When YPt2In3 (P6/mmm) is calculated with DFT (r2SCAN), the states at Fermi level with spin-orbit coupling is 0.37 per eV per atom. When YIrBi (P-62m) is calculated with DFT (r2SCAN), the states at Fermi level with spin-orbit coupling is 0.54 per eV per atom. When tetragonal Ta₅VPt₂ (No. 115) is calculated with DFT (r2SCAN), the states at Fermi level with spin-orbit coupling is 0.83 per eV per atom and the cohesive energy with spin-orbit coupling is 7.03 eV/atom. We ran DFT (r2SCAN) on monoclinic Zr₈Sn₂Sb (No. 12) and found that its states at Fermi level with spin-orbit coupling is 0.90 per eV per atom. We ran DFT (r2SCAN) on hexagonal Mn₄AuGaC₂ (No. 187) and found that its states at Fermi level with spin-orbit coupling is 0.15 per eV per atom. We ran r²SCAN+rVV10 on orthorhombic Hg₂CdTeSe₂ (No. 36) and found that its states at Fermi level with spin-orbit coupling is 0.00 per eV per atom. We ran DFT (r2SCAN) on tetragonal Y₉Mg₅Pt₄ (No. 123) and found that its states at Fermi level with spin-orbit coupling is 0.71 per eV per atom and its cohesive energy with spin-orbit coupling is 4.36 eV/atom. When tetragonal TiTaCrRh (No. 99) is calculated with DFT (r2SCAN), the states at Fermi level with spin-orbit coupling is 0.37 per eV per atom and the cohesive energy with spin-orbit coupling is 5.60 eV/atom. We ran DFT (r2SCAN) on monoclinic Mg₂Ir₂Si₃ (No. 12) and found that its states at Fermi level with spin-orbit coupling is 0.24 per eV per atom and its cohesive energy with spin-orbit coupling is 4.88 eV/atom. We ran DFT (r2SCAN) on PtSbP (P21/c) and found that its states at Fermi level with spin-orbit coupling is 0.07 per eV per atom. We ran DFT (r2SCAN) on Y2Rh3Ir2B4 (Fmmm) and found that its states at Fermi level with spin-orbit coupling is 0.30 per eV per atom and its cohesive energy with spin-orbit coupling is 6.37 eV/atom. We ran DFT (r2SCAN) on cubic Sc₇Bi (No. 225) and found that its states at Fermi level with spin-orbit coupling is 1.02 per eV per atom.